First-principles data

- Y<sub>2</sub>Ni<sub>2</sub>CGe<sub>2</sub> [#12], P = 8 GPa: r²SCAN longest Ge–X distance (X = first-shell neighbor) 2.388 Å, relative change in volume ΔV/V<sub>0</sub> -5.846 %
- ordered MgSn<sub>0.75</sub>Ge<sub>0.25</sub>As<sub>2</sub> [#1]: HSE06 longest Ge–X distance (X = first-shell neighbor) 2.448 Å
- PbGe<sub>2</sub>Si<sub>5</sub> [#25], P = 2 GPa: r²SCAN longest Ge–X distance (X = first-shell neighbor) 2.405 Å, relative change in volume ΔV/V<sub>0</sub> -2.417 %
- Pb<sub>3</sub>Ge<sub>5</sub>Se<sub>2</sub>Te<sub>6</sub> [#8], uniaxial strain ε = -1% along [100]: r²SCAN longest Ge–X distance (X = first-shell neighbor) 3.442 Å
- ordered GeSSe<sub>0.5</sub>Te<sub>0.5</sub> [#6], +1.5% (100) biaxial strain: r2SCAN+D3(BJ) longest Ge–X distance (X = first-shell neighbor) 2.893 Å, strain perpendicular to the (100) plane -1.016 %
- ordered ZrPtSn<sub>0.25</sub>Ge<sub>0.25</sub>Si<sub>0.5</sub> [#6], uniaxial strain ε = +1.2% along [001]: HSE06 longest Ge–X distance (X = first-shell neighbor) 2.736 Å, average lateral strain -0.347 %
- GeH3Cl [Cmc21], at 2 GPa: HSE06+D3 longest Ge–X distance (X = first-shell neighbor) 1.509 Å, relative change in volume ΔV/V<sub>0</sub> -17.07 %
- post-perovskite MgGeO3 [Cmcm], +0.5% biaxial strain in the (001) plane: r²SCAN longest Ge–X distance (X = first-shell neighbor) 1.917 Å, strain perpendicular to the (001) plane -0.203 %